First-principles data

With DFT (r2SCAN), we obtain for Na2SrPaF8 in I-4m2, #119 a protactinium site moment of 0.83 μ_B.
With DFT (r2SCAN), we obtain for Co21In2B6 in Fm-3m, #225 an indium site moment of -0.05 μ_B and a boron site moment of -0.10 μ_B.
With DFT (r2SCAN), we obtain for Cs4SrPu3O12 in Im-3m a plutonium site moment of 1.99 μ_B.
With DFT (r2SCAN), we obtain for La2Rh in R-3m, #166 a lanthanum site moment of 0.04 μ_B.
With DFT (r2SCAN), we obtain for Sc8RhZn2 in C2/m, #12 a rhodium site moment of 0.05 μ_B.
With r2SCAN+rVV10, we obtain for NiPt3Te8 in C2/m, #12 a nickel site moment of 0.51 μ_B.
Calculations on K2TlCeCl6 in P2_1/c, #14 with r2SCAN+U yield a cerium site moment of 0.99 μ_B.
With r2SCAN+rVV10, we obtain for Rb3CeNp2S6 in C2/m, #12 a cerium site moment of 1.04 μ_B and a neptunium site moment of 3.64 μ_B.
Calculations on NiPd6Au2 in Fmmm, #69 with DFT (r2SCAN) yield a nickel site moment of 1.27 μ_B and a gold site moment of 0.03 μ_B.
With r2SCAN+U, we obtain for iron chromite in I4_1/amd, #141 an iron site moment of -3.32 μ_B and a chromium site moment of 2.45 μ_B.
Calculations on CrBr2Cl in C2/m, #12 with r2SCAN+U+rVV10 yield a chromium site moment of 2.80 μ_B and a bromine site moment of -0.05 μ_B.
With DFT (r2SCAN), we obtain for BiMg2ZrO6 in R3 a bismuth site moment of 0.11 μ_B.
With r2SCAN+rVV10, we obtain for Na2MgUSe4 in P2/m, #10 a uranium site moment of 1.99 μ_B.
Calculations on Rb2RhBr2Cl4 in I4/mmm, #139 with r2SCAN+rVV10 yield a rhodium site moment of 0.51 μ_B and a bromine site moment of 0.09 μ_B.
With r2SCAN+rVV10, we obtain for MnGaSe3 in Cmc2_1, #36 a manganese site moment of 3.93 μ_B.
With r2SCAN+rVV10, we obtain for CuMnIn2Se4 in I-42m, #121 a manganese site moment of 4.17 μ_B.